When C₁₂H₃₆Cl₃CrO₆S₆ (R3̄) is calculated with r2SCAN+rVV10, the hole effective mass in the ab plane is 47 m_0 and the hole eff. mass (c direction) is 22 m_0. When Li4NiRuO6 (C2) is calculated with r2SCAN+U, the 3d-projected electron count per Ni site in the occupied bands is 8.1, the band center ε_3d − E_VBM of occupied Ni states is -3.39 eV, the 4d-projected electron count per Ru site in the occupied bands is 5.6, the band center ε_4d − E_VBM of occupied Ru states is -4.27 eV, the 2p-projected electron count per O site in the occupied bands is 5.1 and the band center ε_2p − E_VBM of occupied O states is -2.98 eV. When YMg₂Zn (F4̄3m) is calculated with r2SCAN meta-GGA, the real dielectric function ε1(633 nm) is -0.15 and the imaginary part of the dielectric constant at a wavelength of 633 nm is 20. We ran r2SCAN meta-GGA on Ca₂Pt₃InSi₄ (P4̄m2) and found that its worst-axis resistivity scaling figure of merit ρ0 × λ is 19.3 ×10⁻¹⁶ Ω m². We ran r2SCAN meta-GGA on NbPd₂Pt₃ (P2₁/m) and found that its C11 is 366 GPa, its C12 is 213 GPa, its C13 is 142 GPa, its C22 is 335 GPa, its C23 is 198 GPa and its C33 is 373 GPa. We ran r2SCAN meta-GGA on MnV4S8 (C2/m) and found that its minimum V–S interatomic distance is 2.32 Å and its minimum Mn–S interatomic distance is 2.51 Å. When Cr₂ZrS₄ (C2/m) is calculated with r2SCAN meta-GGA (remark: metallic, and in good metals electrons carry most of the heat), the K/μ is 1.66, the vl is 5.74 km s⁻¹, the sound velocity vT (shear mode) is 3.32 km s⁻¹, the Debye-averaged speed of sound is 3.68 km s⁻¹, the Debye temperature is 414 K and the lower limit of lattice thermal conductivity is 0.98 W/m·K. We ran r2SCAN+rVV10 on YInSnBr₆ (P312) and found that its valence-band separation Ev1 − Ev2 is 1.08 eV. We ran r2SCAN+U on iron(IV) fluoride (FeF₄) (P2₁2₁2₁) and found that its Fe local moment is 3.21 Bohr magnetons. We ran r2SCAN meta-GGA on CsCaCuH₄ (P2₁/m) and found that its hole effective mass mh* normal to the (001) plane is 1.1 m_0, its mh* along a is 3.4 m_0 and its mh* (∥ b) is 4.4 m_0. When Na2Co3Cl8 (R-3m) is calculated with HSE06 hybrid DFT, the theoretical smallest direct gap is 4.32 eV. We ran r2SCAN meta-GGA on Dy3TaO7 (C2221) and found that its shear modulus is 89.7 GPa, its Young's modulus E is 225 GPa, its Poisson's ratio ν is 0.26, its ρ is 8.89 g cm⁻³, its K is 149 GPa and its A^U is 0.33. We ran HSE06 hybrid DFT on Ca₂CuBe₂P₃ (P6₃/mmc) and found that its theoretical E_gap is 0.37 eV. We ran r2SCAN meta-GGA on WRh₂Pd (Pmmn) and found that its shear modulus is 110 GPa, its Young's modulus E is 292 GPa, its Poisson's ratio ν is 0.33, its ρ is 14.4 g cm⁻³, its K is 288 GPa and its A^U is 0.16. When YbPdSn (Pnma) is calculated with r2SCAN meta-GGA, the shear modulus is 28.4 GPa, the Young's modulus E is 76.6 GPa, the Poisson's ratio ν is 0.35, the ρ is 10 g cm⁻³, the K is 82.2 GPa and the A^U is 0.39. When MoRuRhIr (Pmmm) is calculated with r2SCAN meta-GGA, the theoretical band gap with SOC is 0.00 eV. When Mg₁₄FeVO₁₆ (Pmmm) is calculated with r2SCAN+U, the ΔEf is -2.88 eV atom⁻¹. We ran r2SCAN+rVV10 on Rb₃Li₂PbCl₉ (P3̄m1) and found that its volume per atom is 26.6 Å^3/atom. We ran r2SCAN+U on HgIn₂UI₆ (P1) and found that its effective hole mass along a direction 13 degrees from the crystallographic b axis is 0.93 m_0, its hole mass 11° off [11̄1] is 1.6 m_0 and its effective hole mass along a direction tilted 26° from the normal to the b–c plane is 5.6 m_0. We ran r2SCAN meta-GGA on TiCoSn (Pnma) and found that its plasma frequency ωp is 2.06 eV, its Fermi velocity vF (rms) is 2.40 ×10⁵ m/s, its ρ·λ is 30.4 ×10⁻¹⁶ Ω m², its min. plasma freq. is 1.96 eV, its maximum plasma energy ħω_p is 2.13 eV and its ρλ product along the best axis is 28.2 ×10⁻¹⁶ Ω m². When Ti4CuGa (Cmmm) is calculated with r2SCAN meta-GGA, the reflection dip wavelength λ_dip is 400 nm and the dip reflectance is 46 %. We ran r2SCAN meta-GGA on Ca₃Pt₄Sn₄ (I4̄3m) and found that its ρ is 8.45 g cm⁻³. We ran r2SCAN+rVV10 on C12H7BrN2O2S (P-1) and found that its volume per atom is 11.2 Å^3/atom. We ran r2SCAN shifted to the HSE06 gap on scandium tellurate (Sc₂TeO₆) (P4₂/mnm) and found that its photon energy at which the direct absorption coefficient reaches 1 μm⁻¹ is 4.95 eV, its theoretical E_onset − Eg is 0.60 eV, its photon energy at which the direct absorption coefficient reaches 10 μm⁻¹ is 5.79 eV, its α_dir(589 nm) is 0.00 per μm and its photovoltaic efficiency limit of a 0.5 μm film from direct optical transitions is 0.0 %.